Calculated properties

According to r²SCAN+rVV10, t-ZrO₂:Sc (P42/nmc) with 12.5% Sc on the cation sublattice and 3.12% charge-compensating V_O on the O sublattice (clamped to the polar phase's (111) plane at 0% biaxial strain, in its own lowest orientation, one quasi-random Zr28Sc4O62 cell) (remark: not checked against measurements) has a ⟨ε_∞⟩ of 5.02.
According to HSE06, Ba-Ta co-doped m-HfO₂ (P21/c), 6.25 cat% Ba and 12.5 cat% Ta (stress-free, one quasi-random Hf26Ta4Ba2O64 cell) (remark: not checked against measurements) has a ⟨ε_∞⟩ of 4.30.
At the HSE06 level, t-HfO₂:Tb (P42/nmc) with 18.8% Tb on the cation sublattice and 4.69% charge-compensating V_O on the O sublattice (stress-free, one quasi-random Hf26Tb6O61 cell) (remark: not checked against measurements; the tetragonal cell is distorted, and is tetragonal only on average; nearer to cubic than to tetragonal) shows a ⟨ε_∞⟩ of 4.32.
At the HSE06 level, La-V co-doped m-HfO₂ (P21/c), 9.38 cat% La and 9.38 cat% V (stress-free, one quasi-random Hf26La3V3O64 cell) (remark: not checked against measurements) shows a ⟨ε_∞⟩ of 4.44.
At the LDA level, Sc-Mo co-doped m-ZrO₂ (P21/c), 12.5 cat% Sc and 6.25 cat% Mo (stress-free, one quasi-random Zr26Sc4Mo2O64 cell) (remark: not checked against measurements) shows a ⟨ε_∞⟩ of 5.57.
At the LDA level, baddeleyite-type HfO₂ (P21/c) containing compensating V_O on 3.12% of the O sublattice and 12.5% La (cation basis) that fills in turn neighboring cation planes whose normal is the polar phase's b axis (stress-free, Hf28La4O62 cell) (remark: not checked against measurements) shows a ⟨ε_∞⟩ of 4.96.
At the HSE06 level, Ca-Mo co-doped m-HfO₂ (P21/c), 3.12 cat% Ca and 3.12 cat% Mo (stress-free, one quasi-random Hf30CaMoO64 cell) (remark: not checked against measurements) shows a ⟨ε_∞⟩ of 4.33.
At the LDA level, Al-substituted m-phase Hf₀.₂₅Zr₀.₇₅O₂ (P21/c) with an Al cation fraction of 12.5% and a compensating O-vacancy fraction of 3.12% (stress-free, one quasi-random Zr21Hf7Al4O62 cell) (remark: not checked against measurements) shows a ⟨ε_∞⟩ of 5.04.
According to PBEsol, C-doped tetragonal (P42/nmc) ZrO₂ with C on 1.56% of anion sites and charge-compensating O vacancies on 1.56% of O sites (stress-free, Zr32CO62 cell) (remark: not checked against measurements) has a ⟨ε_∞⟩ of 5.75.
According to HSE06, Y/F co-substituted polar orthorhombic HfO₂, Y at 3.12% of the cation sublattice and F at 1.56% of the anion sublattice (stress-free, one quasi-random Hf31YO63F cell) (remark: not checked against measurements) has a ⟨ε_∞⟩ of 4.37.